Calculated properties

PET-MAD-S 1.6 (machine-learned potential) gives Al2 B1 Cu6 (Fm3̄m) a softest optical mode frequency at q = 0 (negative if unstable) of 117.2 cm^-1.